Computed values

## AuFeSe2 (space group R3m), (11-20) slab, film thickness 4.1 Å
GGA-PBE results
mean distance to the nearest neighbour: 2.427 Å
distance between the film's outermost nuclei: 2.230 Å
shortest distance between two atoms: 2.404 Å

## rock-salt BaS (space group Fm-3m), (110) surface, 4.4 Å film
DFT-LDA results
mean distance to the nearest neighbour: 2.914 Å
distance between the film's outermost nuclei: 1.947 Å
shortest distance between two atoms: 2.914 Å

## Na4ZrCO6 (space group C2), (100) surface, 4.7 Å film
GGA-PBE results
mean distance to the nearest neighbour: 1.831 Å
distance between the film's outermost nuclei: 3.109 Å
shortest distance between two atoms: 1.289 Å

## Si2N2O (space group Cmc21), (110) surface, 18.9 Å film
GGA-PBE results
mean distance to the nearest neighbour: 1.669 Å
distance between the film's outermost nuclei: 17.32 Å
shortest distance between two atoms: 1.613 Å